Calculated properties

Formula  Case  Method  Remark  Result
cleavage of the Al–P bond by H<sub>3</sub>PO<sub>4</sub> in water for the Al(OH)<sub>2</sub>(H<sub>2</sub>O)-PH<sub>2</sub> cluster model of AlP  3 extra explicit H2O, [etchant] = 1 M, incoming ligand coordinates to the metal first  ωB97M-V/C-PCM//B3LYP-D4  this method missed its lab check; includes the metal's uptake of water; the metal may hold too few waters  ΔG<sub>RC</sub> relative to isolated reactants (T = 25 °C) -18.3 kJ mol⁻¹; G(first intermediate) − G(separated reactants) at 25 °C (intermediate with the bond intact and a new non-water group on the metal) 1.1 kJ mol⁻¹; second-intermediate free energy referenced to the free reactants (bond not yet broken, entering group other than water bonded to the metal, 25 °C) -52.8 kJ mol⁻¹; G<sub>rel</sub> of the 3rd TS (H transfer, T = 25 °C, zero at separated reactants) -18.3 kJ mol⁻¹; Gibbs free energy at 25 °C of the 3rd intermediate (bond uncleaved, newly coordinated non-aqua ligand on the metal) minus that of the isolated reactants -104.8 kJ mol⁻¹; product-complex free energy at 25 °C, referenced to the free reactants -121.0 kJ mol⁻¹
breaking of the Si-N bond by H<sub>2</sub>F<sub>3</sub>⁻(aq) in SiN_x modeled as the cluster Si(NHSiH<sub>3</sub>)(OH)<sub>2</sub>-NHSiH<sub>3</sub>  associative pathway, 3 additional explicit waters, etchant concentration 1 mol/L  LC-ωPBE-D3(BJ)/SMD//B3LYP-D4  this method missed its lab check  ΔG<sub>RC</sub> relative to isolated reactants (T = 25 °C) 16.8 kJ mol⁻¹; ΔG‡(TS1) vs. separated reactants (Si–F formation + H transfer, 25 °C) 57.8 kJ mol⁻¹; Gibbs free energy of the intermediate (adduct) relative to the separated reactants at 25 °C -4.7 kJ mol⁻¹; Gibbs free energy of TS2 (Si–N bond cleavage) relative to the separated reactants at 25 °C 8.8 kJ mol⁻¹; product-complex free energy at 25 °C, referenced to the free reactants -40.9 kJ mol⁻¹